Computed values

| Compound | Symmetry | Method | Result |
|---|---|---|---|
| NiPS | Pmn21 | r2SCAN meta-GGA | dip position in the reflection spectrum 640 nm; reflectivity at the dip 36 % |
| EuPuF₆ | No. 166 | r²SCAN+U | abs(m_spin) on Eu (SOC) 6.25 μ_B; abs(m_spin) on Pu (SOC) 3.87 μ_B; net spin magnetisation including spin-orbit coupling 10.84 μB per formula unit |
| KBaYBr₆ | No. 163 | r²SCAN+rVV10 | mh (∥ ab) 6.4 m_e; hole effective mass along c 1.2 m_e |
| Y₂Pt₅Au | No. 55 | r2SCAN meta-GGA | closest Y–Pt contact distance 2.88 Å; closest Pt–Au contact distance 2.90 Å; shortest Pt–Pt bond length 2.90 Å |
| La₂YTe₄ | No. 74 | r²SCAN+rVV10 | DOS at EF 0.34 per eV per atom |
| AgBi₃O₆ | No. 10 | r2SCAN meta-GGA | hydrostatic pressure coefficient of the energy gap 25.6 meV/GPa; computed change in band gap per unit volumetric strain -1.98 eV; computed volume deformation potential of the minimum direct band gap -2.15 eV; bulk modulus 77.3 GPa |
| ZrIr₂Zn | No. 123 | r2SCAN meta-GGA | Zn quadrupolar coupling magnitude 2.77 MHz; frequency of the uppermost Zn NQR line 0.832 MHz |
| Rb(H₂)(SeH) | No. 26 | r²SCAN+rVV10 | hole DOS mass mdh 2.4 m_e; hole effective density of states (Nv) at 300 K 9.6e+19 cm⁻³; E(VB) − E(VB−1) 0.19 eV |
| BaHoAgSe₂S | No. 63 | r²SCAN+rVV10 shifted to the HSE06 gap | n∞ 2.53; high-frequency dielectric constant 6.38; n(589 nm) 2.70; zero-frequency electronic birefringence Δn(0) 0.054; optical birefringence at 589 nm 0.075; energy at which direct absorption first reaches 1 per micrometre 2.67 eV |
| Y8Ge3Se3S | R-3m | r²SCAN+rVV10 | imaginary dielectric function ε2 (interband only) at 0.5 eV 38; imaginary dielectric function ε2 (interband only) at 0.75 eV 20; imaginary dielectric function ε2 (interband only) at 1 eV 13; imaginary dielectric function ε2 (interband only) at 1.25 eV 14; imaginary dielectric function ε2 (interband only) at 1.5 eV 11; imaginary dielectric function ε2 (interband only) at 2 eV 11 |
| Hf2ZrCoCu2Al3 | Amm2 | r2SCAN meta-GGA | ħω_p 2.86 eV; RMS Fermi velocity 2.84 ×10⁵ m/s; ρ0λ product 18.3 ×10⁻¹⁶ Ω m²; smallest intraband plasma frequency 2.46 eV; ħω_p (max) 3.51 eV; product of resistivity and electron mean free path along the most favourable axis 13.4 ×10⁻¹⁶ Ω m² |
| Mg₄BiSbN | No. 63 | r2SCAN meta-GGA | imaginary dielectric function ε2 (interband only) at 0.5 eV 33; imaginary dielectric function ε2 (interband only) at 0.75 eV 32; imaginary dielectric function ε2 (interband only) at 1 eV 12; imaginary dielectric function ε2 (interband only) at 1.25 eV 6.8; imaginary dielectric function ε2 (interband only) at 1.5 eV 3.6; imaginary dielectric function ε2 (interband only) at 2 eV 2.8 |
| LaHgSi | No. 63 | r2SCAN meta-GGA | orbital-resolved DOS at EF for La 5d (eV⁻¹ per La atom) 0.59; orbital-resolved DOS at EF for La 4f (eV⁻¹ per La atom) 0.12; orbital-resolved DOS at EF for Hg 5d (eV⁻¹ per Hg atom) 0.011; orbital-resolved DOS at EF for Si 3p (eV⁻¹ per Si atom) 0.16 |
| InTi₅Se₈ | No. 12 | r2SCAN meta-GGA | orbital-resolved DOS at EF for In 5s (eV⁻¹ per In atom) 0.013; orbital-resolved DOS at EF for In 5p (eV⁻¹ per In atom) 0.15; orbital-resolved DOS at EF for Ti 3d (eV⁻¹ per Ti atom) 0.84; orbital-resolved DOS at EF for Se 4p (eV⁻¹ per Se atom) 0.060 |
| Sr₂ScPt₃Ge₄ | No. 115 | r2SCAN meta-GGA | width of the hyperbolic region 0.00 eV; mean imaginary part of the interband dielectric function from 800 to 2500 nm 29 |
| AlTa₃S₆ | No. 193 | r2SCAN meta-GGA | real part ε1 of the complex permittivity for 633 nm light 13; ε2 at 633 nm 9.8 |
| Fe5Rh | Cmmm | r2SCAN meta-GGA | formation energy per atom -0.10 eV/atom |
| LiPaMoO4 | C2/m | r²SCAN+U | hole effective mass along c 3.3 m_e; hole effective mass perpendicular to the bc plane 14 m_e; b-axis hole effective mass 32 m_e |
| Ca₂AgSbS₄ | No. 42 | r2SCAN meta-GGA | electric field gradient (EFG) Vzz at antimony nuclei -18.2 ×10²¹ V/m²; EFG asymmetry parameter η at the Sb site 0.60; Sb quadrupolar coupling magnitude 239 MHz; frequency of the uppermost Sb NQR line 67.5 MHz |
| V2AuN | R-3m | r2SCAN meta-GGA | real part ε1 of the complex permittivity for 633 nm light 2.3; ε2 at 633 nm 25 |
| Y₃RhPd₂In₃ | No. 189 | r2SCAN meta-GGA | electric field gradient (EFG) Vzz at rhodium nuclei 4.87 ×10²¹ V/m²; EFG asymmetry parameter η at the Rh site 0.00; electric field gradient (EFG) Vzz at palladium nuclei 13.2 ×10²¹ V/m²; EFG asymmetry parameter η at the Pd site 0.00; Pd quadrupolar coupling magnitude 210 MHz; frequency of the uppermost Pd NQR line 63.1 MHz |
| Sc₂Te₃ | No. 70 | HSE06 hybrid DFT | computed min. direct gap 0.60 eV; computed energy gap including spin-orbit interaction 0.25 eV; computed smallest direct gap including spin–orbit coupling (SOC) 0.25 eV |
| Tl2MnTi2Se6 | C2/m | r²SCAN+rVV10 shifted to the HSE06 gap | 589 nm refractive index along an indicatrix axis inclined at 40° to a 3.15; nb(589 nm) 3.32; principal refractive index at 589 nm (axis inclined 25° to c) 3.29 |
| Zr₅Te | No. 12 | r2SCAN meta-GGA | average Bader charge of Zr 0.28 e; average Bader charge of Te -1.39 e |